{"compound": "L12 YAl3", "space_group": "Pm-3m", "method": "GGA-PBEsol", "N(E) within ~0.4 eV of EF [states/eV per atom]": 0.330}
{"compound": "In", "system": "slab cut parallel to the (001) plane, about 7 Å thick, with Sb for the outermost In", "method": "GGA-PBE", "average nearest-neighbor distance ⟨dNN⟩ [Å]": 3.330, "thickness d from the bottommost to the topmost atom [Å]": 4.650, "nearest-neighbour separation between a substitutional atom and the host film [Å]": 3.330}
{"compound": "TiAl2", "space_group": "Cmcm", "system": "(001) surface, 7.5 Å film", "method": "GGA-PBEsol", "average nearest-neighbor distance ⟨dNN⟩ [Å]": 2.706, "slab thickness d between the centres of the outermost atoms [Å]": 5.660, "shortest interatomic distance [Å]": 2.668}
{"compound": "indium gallium arsenide (InGa₂As₃)", "space_group": "Cm", "system": "neutral vacant Ga site, 30-atom cell, from the pure elements", "method": "SCAN", "remark": "doubtful: it includes the strain energy of another functional's geometry", "E_f [eV]": 3.88}
{"compound": "NaNCO", "space_group": "R3m", "system": "neutral N vacancy, 32-atom cell, from the pure elements", "method": "GGA-PBE", "E_f [eV]": 3.41}
{"compound": "TaSnS4", "space_group": "P2/m", "method": "rev-vdW-DF2", "cell volume per atom [Å3/atom]": 22.2}
{"compound": "Zr3Si3N8", "space_group": "R3", "system": "neutral N vacancy (next to 3 Si), 28-atom cell, from the pure elements", "method": "GGA-PBE", "remark": "doubtful: it includes the strain energy of another functional's geometry", "E_f [eV]": 4.43}
{"compound": "In2GaAlN4", "space_group": "P3m1", "system": "neutral Al vacancy, 32-atom cell, from the pure elements", "method": "DFT-LDA", "remark": "doubtful: it includes the strain energy of another functional's geometry", "E_f [eV]": 8.61}
{"compound": "tantalum niobium vanadium nitride (Ta₄NbVN₆)", "space_group": "P-6", "method": "rev-vdW-DF2", "remark": "doubtful: it includes the strain energy of another functional's geometry", "mixing energy relative to Ta₂VN₃ and Ta₂NbN₃ in the P-6 structure [meV/atom]": -0.515}
{"compound": "Cs3BiSbBr9", "space_group": "P3m1", "method": "GGA-PBE", "crystal density [g/cm^3]": 4.137, "average nearest-neighbor distance ⟨dNN⟩ [Å]": 3.062, "a [Å]": 8.186, "length of lattice vector c [Å]": 10.02, "average distance d_avg from Sb to the 6 nearest atoms [Å]": 2.842, "average distance d_avg from Bi to the 6 nearest atoms [Å]": 2.888}
{"compound": "InGaSc2O6", "space_group": "Cm", "method": "r²SCAN", "remark": "doubtful: it includes the strain energy of another functional's geometry", "ΔEf [eV atom⁻¹]": -2.82}
{"compound": "MgSiO₃", "space_group": "R3c", "method": "PBEsol+D3(BJ)", "electron band mass [m_e]": 0.43}
{"compound": "SnCSi6", "space_group": "Pm", "method": "GFN1-xTB (tight binding)", "Hill-averaged shear modulus GH [GPa]": 42.60, "isotropic Young's modulus in the Voigt–Reuss–Hill (VRH) scheme [GPa]": 111.5, "maximum phonon frequency at Γ (simulation cell) [cm^-1]": 714.4, "Hill-averaged Poisson ratio": 0.309, "hardness (Vickers, empirical estimate) [GPa]": 6.432, "longitudinal sound speed in the polycrystalline material [km s⁻¹]": 7.040}
{"compound": "ordered MoS₁.₅Se₀.₅", "space_group": "Pm", "system": "2D form, 2 layers", "method": "r2SCAN+D3(BJ)", "cleavage energy Ecl [J/m²]": 0.46}
{"compound": "antifluorite Rb₂Te", "expt.": "Rb2Te (phase not stated): band gap 3.3 eV", "method": "r²SCAN", "theoretical max. energy gap near EF [eV]": 2.290, "theoretical energy gap between occupied and unoccupied states [eV]": 2.290}
{"compound": "intermetallic Nb₂WMo₂(110) surface", "space_group": "C2/m", "system": "8.5 Å film", "method": "r²SCAN", "remark": "doubtful: it includes the strain energy of another functional's geometry", "E_surf [J/m²]": 2.98}
{"compound": "ordered TiSe₀.₅S₀.₅(100) surface", "space_group": "Imm2", "system": "5.0 Å film", "method": "GGA-PBE", "N(E) within ~0.2 eV of EF [states/eV per atom]": 0.903}
{"compound": "intermetallic Ru₂Al₃(001) surface", "space_group": "I4/mmm", "system": "14.3 Å film", "method": "r²SCAN", "remark": "doubtful", "N(E) within ~0.2 eV of EF [states/eV per atom]": 0.188}
{"compound": "intermetallic PdNi₅Al₆(001) surface", "space_group": "C2/m", "system": "12.3 Å film", "method": "MACE-MPA-0 (machine-learned potential)", "E_surf [J/m²]": 1.53}
{"compound": "ordered In₀.₂₅Ga₀.₇₅P(11-20) surface", "space_group": "P3m1", "system": "5.9 Å film", "method": "GGA-PBE", "electron affinity χ [eV]": 4.45}
{"compound": "Bi₅SbSe₄Te₅", "space_group": "P3m1", "method": "MACE-MPA-0+D3(BJ) (machine-learned potential)", "single-crystal elastic constant C44 [GPa]": 20.73, "Hill-averaged Poisson ratio": 0.300}
{"compound": "titanium oxide (TiO₂)", "space_group": "Pnma", "system": "(010)-oriented surface, 7.5 Å film", "expt.": "TiO2 (phase not stated): ionisation energy 7.3 eV", "method": "HSE", "valence band maximum below the vacuum level [eV]": 8.78}
{"compound": "vanadium niobium oxide (VNbO₄)", "space_group": "Imm2", "method": "PET-OMat-S (machine-learned potential)", "lowest q = 0 optical phonon frequency ν_opt (minus sign if imaginary) [cm^-1]": 91.37}
{"compound": "BaCdSbF(100) surface", "space_group": "P4/nmm", "system": "4.6 Å film", "method": "PBE+D3(BJ)", "electron affinity χ [eV]": 2.99}
{"compound": "Ba₂F₂ClI", "space_group": "P4mm", "method": "GGA-PBEsol", "a [Å]": 4.406, "length of lattice vector c [Å]": 8.087, "crystal density [g/cm^3]": 5.025, "average nearest-neighbor distance ⟨dNN⟩ [Å]": 2.868, "average distance d_avg from Cl to the 8 nearest atoms [Å]": 3.265}
{"compound": "intermetallic RuCoAl₂", "space_group": "Fm-3m", "system": "Cd-for-Al substitution, 1 in 16", "method": "SevenNet-l3i5 (machine-learned potential)", "ΔE_sub [eV]": 2.99}
{"compound": "manganese antimonide (MnSb)", "system": "slab cut parallel to the (10-10) plane, about 10 Å thick", "method": "GGA-PBEsol", "N(E) within ~0.2 eV of EF [states/eV per atom]": 0.680, "spin polarization around the Fermi energy [%]": 2.62, "maximum site-projected spin moment [μB]": 3.076}
{"compound": "W(110) surface", "space_group": "Im-3m", "system": "13.5 Å film", "method": "GGA-PBEsol", "average nearest-neighbor distance ⟨dNN⟩ [Å]": 2.687, "slab thickness d between the centres of the outermost atoms [Å]": 11.01, "shortest interatomic distance [Å]": 2.666}
{"compound": "GeSi₅C₅Sn", "space_group": "P3m1", "method": "GGA-PBEsol", "N(E) within ~0.4 eV of EF [states/eV per atom]": 0.121}
{"compound": "β-SnF₂(001) surface", "system": "12.3 Å film", "method": "HSEsol", "theoretical Eg (direct) [eV]": 5.068}
{"compound": "NbSnS₂Se₂", "space_group": "P3m1", "method": "rev-vdW-DF2", "a [Å]": 3.597, "length of lattice vector c [Å]": 12.18}
{"compound": "niobium vanadium carbide (NbVC)", "space_group": "P3m1", "method": "r²SCAN", "cell volume per atom [Å3/atom]": 12.5}